Simulation summary

Formula & Case & Method & Remark & Result \\
\hline
P42/nmc tetragonal Hf$_{0.5}$Zr$_{0.5}$O$_2$, Tm on 18.8% of cation sites, compensating O vacancies on 4.69% of O sites & zero stress, one Hf$_{13}$Zr$_{13}$Tm$_6$O$_{61}$ special quasirandom structure (SQS) & HSE06 & the same calculation in r2SCAN+rVV10 missed its lab check; the tetragonal cell is distorted, and is tetragonal only on average; nearer to cubic than to tetragonal & mean static relative permittivity at constant strain 33.9; lowest eigenvalue of the clamped static dielectric tensor 27.6; middle eigenvalue of the static dielectric tensor at fixed strain 32.1; largest principal static relative permittivity ε^S 41.8 \\
monoclinic P21/c ZrO$_2$ with 6.25% La substitution on the cation sublattice and, on the O sublattice, 1.56% charge-compensating plus 3.12% uncompensated vacancies & zero stress, one Zr$_{30}$La$_2$O$_{61}$ special quasirandom structure (SQS) & r2SCAN+rVV10 & not checked against measurements & mean static relative permittivity at constant strain 21.2; ε$_∞$ (mean) 5.54; lowest eigenvalue of the clamped static dielectric tensor 17.5; middle eigenvalue of the static dielectric tensor at fixed strain 22.0; largest principal static relative permittivity ε^S 24.2 \\